First-principles data

| compound | symmetry | method | reflectance (450 nm) [%] | reflectance (550 nm) [%] | reflectance (633 nm) [%] | reflectance (650 nm) [%] |
|---|---|---|---|---|---|---|
| LaNi4In | Cmmm | r2SCAN | 52 | 60 | 64 | 64 |
| GaZr4N3 | P63/mmc | r2SCAN | 59 | 66 | 64 | 64 |
| Sr2Pd3Sn4Ge | P-4m2 | r2SCAN | 44 | 55 | 63 | 64 |
| NdPt5 | P6/mmm | r2SCAN | 59 | 66 | 63 | 63 |
| Tb3Se4 | I-43d | r2SCAN | 27 | 19 | 21 | 21 |
| HfRhPdPt | Pmmm | r2SCAN | 60 | 53 | 52 | 51 |
| BaAgAu10 | Pmmm | r2SCAN | 48 | 55 | 57 | 58 |
| Mg23Ga6 | Fm-3m | r2SCAN | 79 | 78 | 78 | 77 |
| Y2MgSn2 | Immm | r2SCAN | 45 | 47 | 48 | 48 |
| Sr3Pt7Sn2 | R-3m | r2SCAN | 49 | 57 | 63 | 63 |
| Y2MgZn2 | P4/mbm | r2SCAN | 61 | 54 | 53 | 53 |
| Eu2O2(CN2) | P-3m1 | r2SCAN | 13 | 12 | 11 | 12 |
| Ba2RhP | Amm2 | r2SCAN+rVV10 | 44 | 41 | 42 | 44 |
| Ca2YCu9 | R-3m | r2SCAN | 53 | 62 | 65 | 67 |
| BaRhPtGe2 | I-4m2 | r2SCAN | 36 | 48 | 52 | 53 |
| BaAuSn2 | Cmcm | r2SCAN | 54 | 50 | 48 | 47 |
| VW5Ir6 | Immm | r2SCAN | 60 | 56 | 56 | 57 |
| Mg3Au4In7 | C2/m | r2SCAN | 80 | 80 | 80 | 80 |
| Y2Pt4Al3Si | P-4m2 | r2SCAN | 46 | 51 | 61 | 63 |
| NbGaSi | Cmcm | r2SCAN | 49 | 51 | 48 | 48 |
| La2PSe | R-3m | r2SCAN+rVV10 | 28 | 22 | 14 | 12 |
| SrNi12Si6 | R-3m | r2SCAN | 39 | 50 | 54 | 54 |
| FeCo4Zn | Cmmm | r2SCAN | 54 | 59 | 61 | 61 |
| Ba2Au7Sb | P-4m2 | r2SCAN | 48 | 52 | 57 | 57 |